Computed values

Within r²SCAN, a dilute P impurity in Nb₃N (Pnma) is found to have an E_sol(P_N) of -0.35 eV, a solution energy of P on the N site at saturation of 2.56 eV and a volume change per P atom substituting for N of 10.9 Å^3.
A dilute P solute in TiMoN2 (Pmmn) was studied in r²SCAN, where its E_sol(P_N) equals 2.84 eV, its solution energy of P on the N site at saturation equals 4.27 eV and its volume change per P atom substituting for N equals 10.7 Å^3.
Within GGA-PBEsol, a dilute P impurity in MgZr₅N₆ (C2/m) is found to have an E_sol(P_N) of 0.91 eV, a solution energy of P on the N site at saturation of 2.43 eV and a volume change per P atom substituting for N of 12.2 Å^3.
Within r²SCAN, a dilute P impurity in Zr₂GaN (P6₃/mmc) is found to have an E_sol(P_N) of -1.18 eV, a solution energy of P on the N site at saturation of 1.36 eV and a volume change per P atom substituting for N of 13.9 Å^3.
Within r²SCAN, a dilute P solute in HfTi4N6 (Cmcm) is found to have an E_sol(P_N) of 3.82 eV, a solution energy of P on the N site at saturation of 5.61 eV and a volume change per P atom substituting for N of 11.3 Å^3.